First-principles data

compound  symmetry  system  theory  remark  result
Bi2FeMgO6  R3, #146  -  r2SCAN  -  average DOS within approximately ±0.4 eV of the Fermi level 0.228 states/eV per atom; spin polarization near the Fermi level 98.68 %; largest local magnetic moment (spin contribution) 3.348 μ_B
ordered Hf0.2Zr0.6Ti0.2N  I4mm, #107  -  LDA  -  average DOS within approximately ±0.4 eV of the Fermi level 0.367 states/eV per atom
Ag4CuIn  P4/mmm  Mg substituting for Ag (13-fold site), 1 in 16  r2SCAN+SOC  doubtful  average DOS within approximately ±0.4 eV of the Fermi level 0.301 states/eV per atom
Al3NiPt  P3m1, #156  -  PBEsol  -  average DOS within approximately ±0.4 eV of the Fermi level 0.237 states/eV per atom
Hf8C4N  R-3m  -  HSE06  -  average DOS within approximately ±0.4 eV of the Fermi level 0.277 states/eV per atom
MoTa2Si2  P4/mbm, #127  -  r2SCAN-L  -  average DOS within approximately ±0.4 eV of the Fermi level 0.576 states/eV per atom
tin telluride  Fmmm, #69  -  revTPSS  -  average DOS within approximately ±0.4 eV of the Fermi level 0.260 states/eV per atom
Y5InAl4  P4/mmm  -  LDA  -  average DOS within approximately ±0.4 eV of the Fermi level 0.493 states/eV per atom
Ta5HfN6  P-3m1, #164  P_{N} defect (site 3 of 3), site fraction 1/24  HISS  -  average DOS within approximately ±0.4 eV of the Fermi level 0.213 states/eV per atom
Ga3In4Sr  P4/mmm, #123  H_{i}^0 defect, simulation box of 32 atoms  HSE06  -  average DOS within approximately ±0.4 eV of the Fermi level 0.293 states/eV per atom
MgPt2Ga  P4/mmm  -  HSE03  -  average DOS within approximately ±0.4 eV of the Fermi level 0.204 states/eV per atom
RhLaPF  P4/nmm, #129  -  optB88-vdW  -  average DOS within approximately ±0.4 eV of the Fermi level 0.495 states/eV per atom